DFT results

Calculations on CdZn₆Te₇ [R3m, no. 160] with PBEsol yield an elastic tensor component C13 of 29.02 GPa, an elastic tensor component C33 of 90.51 GPa, an elastic tensor component C44 of 19.16 GPa and a Poisson's ratio from the Hill-averaged bulk and shear moduli of 0.303.
With PBEsol, we obtain for Co₂PdNi [P-6m2, no. 187] an elastic tensor component C13 of 137.2 GPa, an elastic tensor component C33 of 385.2 GPa, an elastic tensor component C44 of 70.25 GPa, a largest single-site spin moment (m_max) of 1.792 μB, a Poisson's ratio from the Hill-averaged bulk and shear moduli of 0.321 and a vL (polycrystal) of 5.814 km/s.
With PBEsol, we obtain for Bi₆O₈S [R-3, no. 148] an elastic tensor component C13 of 15.06 GPa, an elastic tensor component C33 of 53.36 GPa, an elastic tensor component C44 of 18.91 GPa and a Poisson's ratio from the Hill-averaged bulk and shear moduli of 0.200.
With PBEsol, we obtain for BaNiGe₂ [R-3m, no. 166] an elastic tensor component C13 of 44.30 GPa, an elastic tensor component C33 of 105.0 GPa, an elastic tensor component C44 of 47.88 GPa, a Poisson's ratio from the Hill-averaged bulk and shear moduli of 0.280, a vL (polycrystal) of 4.311 km/s and a transverse sound velocity vt of the polycrystalline aggregate of 2.383 km/s.
With PBEsol, we obtain for Na₃LaCl₆ [R-3, no. 148] an elastic tensor component C13 of 16.87 GPa, an elastic tensor component C33 of 37.77 GPa, an elastic tensor component C44 of 10.74 GPa, a Poisson's ratio from the Hill-averaged bulk and shear moduli of 0.316, a vL (polycrystal) of 3.526 km/s and a transverse sound velocity vt of the polycrystalline aggregate of 1.830 km/s.
With PBEsol, we obtain for Mn₃Fe₄ [I4mm, no. 107] (remark: doubtful) an elastic tensor component C13 of 127.1 GPa, an elastic tensor component C33 of 303.1 GPa, an elastic tensor component C44 of 174.4 GPa, a largest single-site spin moment (m_max) of 1.723 μB, a Poisson's ratio from the Hill-averaged bulk and shear moduli of 0.225 and a vL (polycrystal) of 6.717 km/s.
With PBEsol, we obtain for IrCo₂Pt [P4/nmm, no. 129] an elastic tensor component C13 of 194.2 GPa, an elastic tensor component C33 of 381.8 GPa, an elastic tensor component C44 of 161.2 GPa, a largest single-site spin moment (m_max) of 1.591 μB, a Poisson's ratio from the Hill-averaged bulk and shear moduli of 0.288 and a vL (polycrystal) of 5.090 km/s.
Calculations on Sc2SbSe [P-6m2] with PBEsol yield an elastic tensor component C13 of 61.15 GPa, an elastic tensor component C33 of 147.3 GPa, an elastic tensor component C44 of 67.68 GPa, a Poisson's ratio from the Hill-averaged bulk and shear moduli of 0.254, a vL (polycrystal) of 5.069 km/s and a transverse sound velocity vt of the polycrystalline aggregate of 2.911 km/s.
Calculations on Ru4FeIr4 [I4/mmm] with PBEsol yield an elastic tensor component C13 of 224.7 GPa, an elastic tensor component C33 of 540.5 GPa, an elastic tensor component C44 of 269.7 GPa, a largest single-site spin moment (m_max) of 1.965 μB, a Poisson's ratio from the Hill-averaged bulk and shear moduli of 0.233 and a vL (polycrystal) of 6.093 km/s.
With LDA, we obtain for Mo₂RhNi [I4/mmm, no. 139] an elastic tensor component C13 of 231.0 GPa, an elastic tensor component C33 of 433.4 GPa, an elastic tensor component C44 of 171.8 GPa, a Poisson's ratio from the Hill-averaged bulk and shear moduli of 0.314, a vL (polycrystal) of 6.506 km/s and a transverse sound velocity vt of the polycrystalline aggregate of 3.386 km/s.
Calculations on Sc2InS [R-3m] with PBEsol yield an elastic tensor component C13 of 61.85 GPa, an elastic tensor component C33 of 139.9 GPa, an elastic tensor component C44 of 58.85 GPa, a Poisson's ratio from the Hill-averaged bulk and shear moduli of 0.262, a vL (polycrystal) of 5.448 km/s and a transverse sound velocity vt of the polycrystalline aggregate of 3.093 km/s.
Calculations on HfAuAl [P-6m2, no. 187] with PBEsol yield an elastic tensor component C13 of 100.4 GPa, an elastic tensor component C33 of 193.8 GPa, an elastic tensor component C44 of 76.86 GPa, a Poisson's ratio from the Hill-averaged bulk and shear moduli of 0.287, a vL (polycrystal) of 4.409 km/s and a transverse sound velocity vt of the polycrystalline aggregate of 2.409 km/s.
Calculations on IrNiCu2 [P4mm] with PBEsol yield an elastic tensor component C13 of 187.9 GPa, an elastic tensor component C33 of 244.3 GPa, an elastic tensor component C44 of 129.8 GPa, a Poisson's ratio from the Hill-averaged bulk and shear moduli of 0.321, a vL (polycrystal) of 5.100 km/s and a transverse sound velocity vt of the polycrystalline aggregate of 2.621 km/s.
Calculations on ScRhAu2 [I4/mmm] with PBEsol yield an elastic tensor component C13 of 132.7 GPa, an elastic tensor component C33 of 234.4 GPa, an elastic tensor component C44 of 88.12 GPa, a Poisson's ratio from the Hill-averaged bulk and shear moduli of 0.318, a vL (polycrystal) of 4.405 km/s and a transverse sound velocity vt of the polycrystalline aggregate of 2.274 km/s.
With PBEsol, we obtain for Co₂Pt₃Ni [P4/mmm, no. 123] an elastic tensor component C13 of 187.3 GPa, an elastic tensor component C33 of 344.3 GPa, an elastic tensor component C44 of 143.8 GPa, a largest single-site spin moment (m_max) of 1.907 μB and a Poisson's ratio from the Hill-averaged bulk and shear moduli of 0.294.
With PBEsol, we obtain for Ra₂GeO₄ [I4/mmm, no. 139] an elastic tensor component C13 of 56.75 GPa, an elastic tensor component C33 of 135.6 GPa, an elastic tensor component C44 of 28.08 GPa, a Poisson's ratio from the Hill-averaged bulk and shear moduli of 0.296, a vL (polycrystal) of 4.037 km/s and a transverse sound velocity vt of the polycrystalline aggregate of 2.172 km/s.